First-principles data

| Formula | System | Theory | Remark | Result |
|---|---|---|---|---|
| Cu2O(100) with 5.6 bridging OH per nm² (a model of copper's native oxide) | reaction O-[C4H12NSi]* + HfCl4 → O-HfCl3* + [C4H12NSi]Cl at a full inhibitor layer of bis(dimethylamino)dimethylsilane (bound by SiMe2(NMe2)2 + H* → SiC4H12N* + C2H7N; 1.4 per nm²), 1.43 nm² cell, gas at 10 Pa | transition-state theory on optB88-vdW//r2SCAN+rVV10 | not checked against measurements; with estimated vibrations | log10 of the rate constant of the reaction from the adsorbed state in s⁻¹ (250 °C) -6.3 |
| clean W(110) | reaction HfCl4 → HfCl3* + Cl* at a full inhibitor layer of methanethiol (bound by MeSH → CH3S* + ½ H2; 8.1 per nm²), less one molecule per cell,, 1.48 nm² supercell, gas pressure 10 Pa | transition-state theory on optB88-vdW//r2SCAN+rVV10 | not checked against measurements; a higher saddle may lie on the way; a lower path may exist; an unconfirmed saddle; other bonds change too; the inhibitors move aside, over an unknown barrier; the reference layer relaxed to a lower form; with estimated vibrations | log10 of the rate constant of the reaction from the adsorbed state in s⁻¹ (250 °C) 11.8; log10 of the forward rate per site in s⁻¹, ignoring the reverse reaction (250 °C) 3.4 |
| clean Mo(110) | reaction MoOCl4 → MoCl4* + O* at a full inhibitor layer of 3-hexyne (bound by hexyne → C6H9* + ½ H2; 3.3 per nm²), 1.54 nm² supercell, gas pressure 10 Pa | transition-state theory on rev-vdW-DF2//r2SCAN+rVV10 | not checked against measurements; from a constrained structure, not a true saddle; the adsorbed precursor is ionized, so this holds only at about one per cell; with estimated vibrations | log10 of the rate constant of the reaction from the adsorbed state in s⁻¹ (400 °C) 9.8; log10 of the forward rate per site in s⁻¹, ignoring the reverse reaction (400 °C) 4.1 |
| clean Ru(0001) | reaction Hf(NMe2)4 → Hf(NMe2)3* + NMe2* (Hf(NMe2)4 = tetrakis(dimethylamido)hafnium) at a full inhibitor layer of butylamine (bound by BuNH2 → C4H10N* + ½ H2; 2.5 per nm²), 1.57 nm² supercell, gas pressure 10 Pa | transition-state theory on optB88-vdW//r2SCAN+rVV10 | not checked against measurements; from a constrained structure, not a true saddle; the inhibitors move aside, over an unknown barrier; with estimated vibrations | log10 of the rate constant of the reaction from the adsorbed state in s⁻¹ (250 °C) -19.6 |
| pristine NiAl(110) | reaction aniline → C6H6N* + H* (by C-H scission), 0.92 nm² supercell, gas pressure 10 Pa | transition-state theory on rev-vdW-DF2//r2SCAN+rVV10 | this method missed its lab check on sticking probabilities; with estimated vibrations | log10 of the rate constant of the reaction from the adsorbed state in s⁻¹ (250 °C) 2.2 |
| a-Si3N4 with 4.3 NH2/nm² and 4.3 NH/nm² | reaction N-H* + MoO2Cl2 → N-MoO2Cl* + HCl at a full inhibitor layer of acetylacetone (enol) (bound by Hacac + NH2* → C5H7O2* + NH3; 3.4 per nm²), 1.16 nm² supercell, gas pressure 10 Pa | transition-state theory on rev-vdW-DF2//r2SCAN+rVV10 | not checked against measurements; from a constrained structure, not a true saddle; its edge-sharing tetrahedra may be unusually reactive; one patch of a glass that a learned potential made; the slab has a lower form; with estimated vibrations | log10 of the rate constant of the reaction from the adsorbed state in s⁻¹ (400 °C) -15.9 |
| amorphous SiO2 with 4.1 OH per nm² | reaction O-[C6H15Si]* + MoCl5 → O-MoCl4* + [C6H15Si]Cl at a full inhibitor layer of (tert-butyl)(dimethylamino)dimethylsilane (bound by SiMe2(tBu)(NMe2) + H* → SiC6H15* + C2H7N; 2.1 per nm²), 1.45 nm² cell, gas at 10 Pa | transition-state theory on rev-vdW-DF2//r2SCAN+rVV10 | not checked against measurements; a higher saddle may lie on the way; one patch of a glass that a learned potential made; the slab has a lower form; with estimated vibrations | log10 of the rate constant of the reaction from the adsorbed state in s⁻¹ (400 °C) -11.7 |
| amorphous HfO2 with 6.7×10¹⁴ OH/cm² | reaction O-H* + HfCp2Cl2 → O-Hf(C5H5)2Cl* + HCl (HfCp2Cl2 = dichlorobis(cyclopentadienyl)hafnium) at a full inhibitor layer of acetylacetone (enol) (bound by Hacac + OH* → C5H7O2* + H2O; 3.3 per nm²), 1.19 nm² supercell, gas pressure 10 Pa | transition-state theory on optB88-vdW//r2SCAN+rVV10 | not checked against measurements; from a constrained structure, not a true saddle; one patch of a glass that a learned potential made; with estimated vibrations | log10 of the rate constant of the reaction from the adsorbed state in s⁻¹ (250 °C) -20.7 |
| clean Cu(111) | reaction [C5H4N]* + HfCp(NMe2)3 → NMe2* + [C5H4N]Hf(C5H5)(NMe2)2* (HfCp(NMe2)3 = (cyclopentadienyl)tris(dimethylamido)hafnium) at a full inhibitor layer of pyridine (bound by pyridine → C5H4N* + ½ H2; 4.7 per nm²), less one molecule per cell,, 1.48 nm² supercell, gas pressure 10 Pa | transition-state theory on rev-vdW-DF2//r2SCAN+rVV10 | not checked against measurements; a surface atom is drawn up, over an unknown barrier; from a constrained structure, not a true saddle; with estimated vibrations | log10 of the rate constant of the reaction from the adsorbed state in s⁻¹ (250 °C) -17.4 |
| Si(110), with one H on each top Si atom | reaction Si-H* + SiH3Cl → Si-SiH2Cl* + H2, 1.25 nm² cell, gas at 10 Pa | transition-state theory on ωB97M-V//r2SCAN+rVV10 | r2SCAN+rVV10 missed its lab check on sticking probabilities; with estimated vibrations | log10 of the rate constant of the reaction from the adsorbed state in s⁻¹ (250 °C) -12.2 |
| amorphous MoO3 with 4.1 OH per nm² (a model of molybdenum's native oxide) | reaction EtOH → OEt* + H* (by O-H scission; EtOH = ethanol), 1.46 nm² cell, gas at 10 Pa | transition-state theory on rev-vdW-DF2//r2SCAN+rVV10 | this method missed its lab check on sticking probabilities; a lower path may exist; one patch of a glass that a learned potential made; with estimated vibrations | log10 of the rate constant of the reaction from the adsorbed state in s⁻¹ (250 °C) 1.8 |
| amorphous Al2O3 with 7.2×10¹⁴ OH/cm² | reaction Ru(C6H6)(chd) → Ru(C6H6)* + chd (with further changes of bonds; Ru(C6H6)(chd) = (benzene)(1,3-cyclohexadiene)ruthenium), 1.11 nm² supercell, gas pressure 10 Pa | transition-state theory on HSE06-D3(BJ)//r2SCAN+rVV10 | r2SCAN+rVV10 missed its lab check on sticking probabilities; a lower path may exist; crowded by its periodic images; includes a surface proton's move; one patch of a glass that a learned potential made; other bonds change too; the slab has a lower form; with estimated vibrations | log10 of the rate constant of the reaction from the adsorbed state in s⁻¹ (250 °C) -11.4 |
| TiN(111) terminated by a full O overlayer where the next N plane would sit, with one H per three O | reaction O-H* + MoOCl4 → O-MoCl4(OH)*, 0.93 nm² supercell, gas pressure 10 Pa | transition-state theory on rev-vdW-DF2//r2SCAN+rVV10 | this method missed its lab check on sticking probabilities; includes a rearrangement of the surface | log10 of the rate constant of the reaction from the adsorbed state in s⁻¹ (250 °C) 8.1 |
| hydroxylated m-ZrO2(-111) slab carrying 4.5 bridging OH per nm² | reaction Ru(EtCp)(NC4H4) → Ru(NC4H4)* + EtCp* (Ru(EtCp)(NC4H4) = (ethylcyclopentadienyl)(pyrrolyl)ruthenium), 1.33 nm² supercell, gas pressure 10 Pa | transition-state theory on rev-vdW-DF2//r2SCAN+rVV10 | this method missed its lab check on sticking probabilities; with estimated vibrations | log10 of the rate constant of the reaction from the adsorbed state in s⁻¹ (250 °C) -14.2 |
| amorphous Ta2O5 with 4.7×10¹⁴ OH/cm² | reaction O-H* + Hf(NMe2)4 → O-Hf(NMe2)3* + HNMe2 (Hf(NMe2)4 = tetrakis(dimethylamido)hafnium) at a full inhibitor layer of butanethiol (bound by BuSH + OH* → C4H9S* + H2O; 3.1 per nm²), 1.27 nm² supercell, gas pressure 10 Pa | transition-state theory on rev-vdW-DF2//r2SCAN+rVV10 | not checked against measurements; from a constrained structure, not a true saddle; one patch of a glass that a learned potential made; the slab has a lower form; with estimated vibrations | log10 of the rate constant of the reaction from the adsorbed state in s⁻¹ (250 °C) 5.6 |
| AlN(0001) fully covered by NH2 and NH3 in a 3:1 ratio, one per top Al site | reaction N-H* + MoO2Cl2 → N-MoOCl2(OH)*, 1.00 nm² supercell, gas pressure 10 Pa | transition-state theory on HSE06-D3(BJ)//r2SCAN+rVV10 | r2SCAN+rVV10 missed its lab check on sticking probabilities; a higher saddle may lie on the way; includes a surface proton's move; other bonds change too; the polar slab has an unscreened field; with estimated vibrations | log10 of the rate constant of the reaction from the adsorbed state in s⁻¹ (250 °C) 8.8 |
| Cl-terminated Si0.5Ge0.5(100)-(2×1) (one Cl per dimer atom) | reaction GeH4 → GeH3* + H*, 1.22 nm² supercell, gas pressure 10 Pa | transition-state theory on rev-vdW-DF2//r2SCAN+rVV10 | this method missed its lab check on sticking probabilities; one random arrangement of the alloy; with estimated vibrations | log10 of the rate constant of the reaction from the adsorbed state in s⁻¹ (250 °C) -4.5 |